Simulation summary

iodine-doped ZnSe (F-43m) with a dopant concentration of 6.9×10²⁰ atoms/cm³ (3.12% of the selenium replaced), periodic charge-neutral doping, pristine r2SCAN lattice constants, SOC not included | TASK on r²SCAN geometries (remark: not checked against measurements) | root-mean-square matrix element for electron scattering by dopants, multiplied by the cell volume, at wavevector transfer 0.55 Å⁻¹ and 1.38 eV from the band edge: 28 eV Å³
CdSe:Br (wurtzite, P6₃mc) with Br replacing 2.78% of the Se atoms (4.9×10²⁰ cm⁻³), periodic doping, neutral charge state, lattice vectors held at pristine r2SCAN+rVV10 values, SOC off | r²SCAN (remark: not checked against measurements) | root-mean-square matrix element for electron scattering by dopants, multiplied by the cell volume, at wavevector transfer 0.45 Å⁻¹ and 0.98 eV from the band edge: 33 eV Å³
CdS:In (wurtzite, P6₃mc) with In replacing 1.39% of the Cd atoms (2.8×10²⁰ cm⁻³), periodic doping, neutral charge state, lattice vectors held at pristine r2SCAN+rVV10 values, SOC off | LAK on r²SCAN geometries (remark: not checked against measurements) | root-mean-square matrix element for electron scattering by dopants, multiplied by the cell volume, at wavevector transfer 0.31 Å⁻¹ and 0.46 eV from the band edge: 240 eV Å³
cubic SrTiO3 (Pm-3m) with Ta on 3.7% of the Ti sites (6.2×10²⁰ cm⁻³), periodic array of neutral dopants, at the undoped r2SCAN lattice, no spin-orbit coupling | r²SCAN (remark: not checked against measurements; forms that distort the whole host were lower) | root-mean-square matrix element for electron scattering by dopants, multiplied by the cell volume, at wavevector transfer 0.54 Å⁻¹ and 0.04 eV from the band edge: 8 eV Å³
S-doped AlAs (F-43m, 6.25% of As sites substituted, 1.4×10²¹ cm⁻³), periodic charge-neutral doping, pristine r2SCAN lattice constants, SOC not included | TASK on r²SCAN geometries (remark: not checked against measurements) | root-mean-square matrix element for electron scattering by dopants, multiplied by the cell volume, at wavevector transfer 1.11 Å⁻¹ and 0.00 eV from the band edge: 34 eV Å³
ZnO (P63mc) with Mo on 1.39% of the Zn sites (5.9×10²⁰ cm⁻³), periodic array of neutral dopants, at the undoped r2SCAN lattice, site symmetry 3m, no spin-orbit coupling | r²SCAN (remark: not checked against measurements) | root-mean-square matrix element for electron scattering by dopants, multiplied by the cell volume, at wavevector transfer 0.40 Å⁻¹ and 0.54 eV from the band edge: 35 eV Å³
2H-stacked WS₂ (P63/mmc) in which tellurium substitutes for 1% of the sulfur atoms (impurity density 3.7×10²⁰ cm⁻³), bulk layered material, ordered neutral dopants, lattice constants fixed at pristine r2SCAN+rVV10 values, SOC neglected | LAK on r²SCAN+rVV10 geometries (remark: not checked against measurements) | root-mean-square matrix element for electron scattering by dopants, multiplied by the cell volume, at wavevector transfer 0.79 Å⁻¹ and 0.02 eV from the band edge: 4 eV Å³
CdTe (F-43m) with Cl on 6.25% of the Te sites (9.0×10²⁰ cm⁻³), periodic array of neutral dopants, at the undoped r2SCAN+rVV10 lattice, no spin-orbit coupling | TASK on r²SCAN geometries (remark: not checked against measurements) | root-mean-square matrix element for electron scattering by dopants, multiplied by the cell volume, at wavevector transfer 0.96 Å⁻¹ and 1.06 eV from the band edge: 88 eV Å³
oxygen-doped AlAs (F-43m) with a dopant concentration of 3.4×10²⁰ atoms/cm³ (1.56% of the arsenic replaced), ordered neutral dopants, r2SCAN lattice parameters of the pristine host, site symmetry 3m, spin-orbit coupling neglected | LAK on r²SCAN geometries (remark: not checked against measurements) | root-mean-square matrix element for electron scattering by dopants, multiplied by the cell volume, at wavevector transfer 1.11 Å⁻¹ and 0.00 eV from the band edge: 86 eV Å³
germanium-doped InSb (F-43m) with a dopant concentration of 9.0×10²⁰ atoms/cm³ (6.25% of the indium replaced), periodic doping, neutral charge state, lattice vectors held at pristine r2SCAN+rVV10 values, SOC off | r²SCAN (remark: not checked against measurements; the doped cell's gap is inverted) | root-mean-square matrix element for electron scattering by dopants, multiplied by the cell volume, at wavevector transfer 0.96 Å⁻¹ and 0.72 eV from the band edge: 140 eV Å³
GaN:In (P6₃mc) with [In] = 6.1×10²⁰ cm⁻³ (1.39% of Ga sites), periodic charge-neutral doping, pristine r2SCAN lattice constants, SOC not included | LAK on r²SCAN geometries (remark: not checked against measurements) | root-mean-square matrix element for electron scattering by dopants, multiplied by the cell volume, at wavevector transfer 0.40 Å⁻¹ and 0.65 eV from the band edge: 46 eV Å³
anatase TiO₂ (I41/amd) doped with Ge on 6.25% of the Ti sites (1.8×10²¹ cm⁻³), periodic charge-neutral doping, pristine r2SCAN lattice constants, SOC not included | HSE06 on r²SCAN geometries (remark: not checked against measurements) | root-mean-square matrix element for electron scattering by dopants, multiplied by the cell volume, at wavevector transfer 0.66 Å⁻¹ and 0.12 eV from the band edge: 44 eV Å³